First-principles data

Fm-3m Au(100) on I-4 ZnAl2Se4(001), fit 2 by r²SCAN+rVV10 => shortest interatomic distance across the interface 2.52 Å, dipole-induced potential shift at the interface -0.426 eV
I4/mcm Mo2B(001) on Fm-3m TbN(100) by r²SCAN+rVV10 with HSE06 band edges (remark: this method failed a lab check: a barrier's change between two metals on one substrate; 4f levels left out) => n-SBH -0.236 eV, p-SBH 0.965 eV
Fm-3m Pt(111) on Fm-3m Ni(111), fit 2 by r²SCAN+rVV10 => work of separation 4.35 J m⁻², shortest interatomic distance across the interface 2.41 Å, Φ(Pt) − Φ(Ni) 0.875 eV
monolayer PtSeS stacked on monolayer W$_{0.75}$Mo$_{0.25}$Te$_{2}$ by r²SCAN+rVV10 with HSE06 band edges (remark: this method failed a lab check: barrier for holes) => valence band offset of W0.75Mo0.25Te2 with respect to PtSeS 1.73 eV
tetragonal MoSi$_{2}$(101) on a cubic BeSe(110) substrate by r²SCAN+rVV10 (remark: this method failed a lab check: work of separation) => work of separation 0.854 J m⁻²
cubic LiCl(100) on a tetragonal La$_{2}$O$_{2}$Te(102) substrate by r²SCAN+rVV10 => work of separation 0.509 J m⁻², shortest interatomic distance across the interface 1.90 Å, dipole-induced potential shift at the interface 1.05 eV
Fm-3m Al(111) on P6/mmm SrPd5(0001) by r²SCAN+rVV10 => work of separation 4.24 J m⁻², shortest interatomic distance across the interface 2.48 Å, Φ(Al) − Φ(SrPd$_{5}$) -0.983 eV
Cd$_{0.5625}$Zn$_{0.4375}$Te/Zn$_{0.4375}$Cd$_{0.4375}$Mg$_{0.125}$Te heterojunction on Zn$_{0.5}$Cd$_{0.5}$Te(001) by HSE06+SOC => conduction band offset of Zn0.4375Cd0.4375Mg0.125Te with respect to Cd0.5625Zn0.4375Te 0.0969 eV, valence band offset of Cd0.5625Zn0.4375Te with respect to Zn0.4375Cd0.4375Mg0.125Te 0.0862 eV, calculated E$_{g}$(Cd0.5625Zn0.4375Te) 1.50 eV, calculated E$_{g}$(Zn$_{0.4375}$Cd$_{0.4375}$Mg$_{0.125}$Te) 1.68 eV
body-centered cubic Mo(110)/α-CaF$_{2}$(111), lattice match 3 by r²SCAN+rVV10 with HSE06 band edges (remark: this method failed a lab check: a barrier's change between two metals on one substrate) => n-SBH 3.12 eV, p-SBH 6.38 eV
cubic SrO(100) grown on trigonal SrMg$_{2}$N$_{2}$(10$\bar{1}$1) by r²SCAN+rVV10 with HSE06 band edges => valence band offset of SrO with respect to SrMg$_{2}$N$_{2}$ -1.81 eV, conduction band offset of SrO with respect to SrMg$_{2}$N$_{2}$ 0.0173 eV
Re$_{20}$Zn$_{3}$Al$_{7}$ [P4/mmm] by r²SCAN => ΔE$_{f}$ -0.2 eV/atom
CaF2-type NiSi$_{2}$(110) on a B1 MgO(100) substrate by r²SCAN+rVV10 (remark: this method failed a lab check: work of separation) => work of separation 0.464 J m⁻²
Tl5Pb2Cd6Te5F11 [P-4m2], no spin by r²SCAN+rVV10 => mass density 7.06 g cm⁻³, crystal binding energy relative to isolated atoms 3.23 eV/atom
Cmcm Nb2B3(010) on R-3m CdCl2(0001) by r²SCAN+rVV10 with HSE06 band edges (remark: this method failed a lab check: a barrier's change between two metals on one substrate) => n-SBH 0.635 eV, p-SBH 4.23 eV
full-Heusler Co$_{2}$MnAl(111) on a hexagonal Ti$_{2}$AlC(0001) substrate by r²SCAN+rVV10 => shortest interatomic distance across the interface 2.32 Å
Ti$_{5}$SnN [C2/m] by r²SCAN => calculated bandgap 0.0 eV
NiAl(110) on Al2O3(11−20) (corundum structure) by r²SCAN+rVV10 => interfacial distance 1.80 Å
C2/c PrNbO4(010) on Cmcm InPO4(011) by r²SCAN+rVV10 => work of separation 1.28 J m⁻², shortest interatomic distance across the interface 2.05 Å
cubic NaF(100) on a hexagonal CaTa$_{4}$O$_{11}$(10$\bar{1}$2) substrate by r²SCAN+rVV10 => work of separation 0.685 J m⁻², shortest interatomic distance across the interface 2.10 Å, dipole-induced potential shift at the interface -1.77 eV
cubic RbF(100) on a tetragonal BaTiO$_{3}$(100) substrate by r²SCAN+rVV10 => work of separation 1.74 J m⁻², shortest interatomic distance across the interface 2.06 Å, dipole-induced potential shift at the interface -2.66 eV
Na$_{3}$LiZn$_{2}$Si$_{2}$S$_{8}$ [P$\bar{4}$] by r²SCAN => K$_{0}$ 41 GPa
3C-Ag(111)/hexagonal GaN(11$\bar{2}$0) by r²SCAN+rVV10 with HSE06 band edges (remark: this method failed a lab check: a barrier's change between two metals on one substrate) => n-SBH 1.07 eV, p-SBH 2.12 eV; vs experimental value: Ag on GaN: Schottky barrier for electrons = 0.9 eV ((0001) face, laterally homogeneous, image-force corrected, I/V)
cubic Xe(110) grown on cubic CdSe(110) by r²SCAN+rVV10 with HSE06 band edges => valence band offset of Xe with respect to CdSe -2.30 eV, conduction band offset of Xe with respect to CdSe 3.28 eV
hexagonal ZnO(11$\bar{2}$0) grown on orthorhombic Bi$_{2}$MoO$_{6}$(100) by r²SCAN+rVV10 with HSE06 band edges => valence band offset of ZnO with respect to Bi$_{2}$MoO$_{6}$ 0.152 eV, conduction band offset of ZnO with respect to Bi$_{2}$MoO$_{6}$ -0.371 eV